{"compound": "regular Al atom (as a self-trapping site) near the interface of amorphous Al2O3 on amorphous InGaZn4O7", "system": "3.7 Å into the amorphous Al2O3 from interface 2, at a site bonded to 4 O, Fermi level at the VBM of amorphous InGaZn4O7", "method": "hybrid DFT (HSE06)", "remark": "one site in one model; not checked against measurements", "formation energy from the neutral site as built, charge 0 [eV]": 0.00}
{"compound": "regular Si atom (as a self-trapping site) near the interface of SiO2 on Si3N4", "system": "2.4 Å into the amorphous Si3N4 from interface 1, at a site bonded to 4 N, Fermi level at the VBM of amorphous Si3N4", "method": "hybrid DFT (HSE06)", "remark": "one site in one model; not checked against measurements", "formation energy from the neutral site as built, charge 0 [eV]": 0.00, "formation energy from the neutral site as built, charge -1 [eV]": 3.37, "formation energy from the neutral site as built, charge -2 [eV]": 7.56}
{"compound": "a regular Si atom (as a self-trapping site) near the interface of SiO2 on Si(001) (model 2)", "system": "2.2 Å into the amorphous SiO2 from interface 2, at a site bonded to 4 O, Fermi level at the VBM of Si", "method": "HISS", "remark": "one site in one model; not checked against measurements", "formation energy from the neutral site as built, charge 0 [eV]": 0.00}
{"compound": "regular Si atom (as a self-trapping site) near the interface of HfO2/SiO2 on Si0.75Ge0.25(001) strained to Si", "system": "2.4 Å into the amorphous SiO2 from interface 4, the lower (001) face of Si0.75Ge0.25 against SiO2, at a site bonded to 4 O, Fermi level at the VBM of Si0.75Ge0.25", "method": "hybrid DFT (HSE06)", "remark": "one site in one model; not checked against measurements", "formation energy from the neutral site as built, charge 0 [eV]": 0.00}
{"compound": "regular O atom (as a self-trapping site) near the interface of amorphous HfO2 on amorphous InGaZn4O7", "system": "2.3 Å into the amorphous InGaZn4O7 from interface 1, at a site bonded to 1 Ga + 1 In + 1 Zn, Fermi level at the VBM of amorphous InGaZn4O7", "method": "DFT (r2SCAN)", "remark": "one site in one model; not checked against measurements", "formation energy from the neutral site as built, charge 0 [eV]": 0.00}